Simulation summary

orthorhombic Al2Ba3Zn2 [Pbcm] was studied in DFT-r2SCAN, where its nearest neighbours (Zn–Al) equals 2.73 Å, its nearest neighbours (Ba–Al) equals 3.32 Å and its nearest neighbours (Ba–Zn) equals 3.40 Å. Within DFT-r2SCAN, orthorhombic CaN5Zr4 [Immm] is found to have a nearest neighbours (Zr–N) of 2.24 Å and a nearest neighbours (Ca–N) of 2.31 Å. KHgTlSe [F-43m] was studied in r2SCAN+rVV10, where its nearest neighbours (Hg–Tl) equals 3.35 Å and its nearest neighbours (K–Se) equals 3.35 Å. Within DFT-r2SCAN, trigonal H12Ni2Ra3 [P-3m1] is found to have a nearest neighbours (Ni–H) of 1.55 Å and a nearest neighbours (Ra–H) of 2.77 Å. Within DFT-r2SCAN, defect chalcopyrite Ga2MnSe4 is found to have a nearest neighbours (Ga–Se) of 2.42 Å and a nearest neighbours (Mn–Se) of 2.54 Å. orthorhombic Al4Ga3 [Immm] was studied in DFT-r2SCAN, where its nearest neighbours (Al–Al) equals 2.83 Å and its nearest neighbours (Ga–Al) equals 2.84 Å. HfAgAuZn [F-43m] was studied in DFT-r2SCAN, where its nearest neighbours (Ag–Au) equals 2.82 Å, its nearest neighbours (Hf–Au) equals 2.82 Å and its nearest neighbours (Hf–Zn) equals 2.82 Å. orthorhombic Fe3Ga4Zr2 [Fmmm] was studied in DFT-r2SCAN, where its nearest neighbours (Fe–Fe) equals 2.52 Å, its nearest neighbours (Ga–Ga) equals 2.52 Å and its nearest neighbours (Zr–Ga) equals 2.94 Å.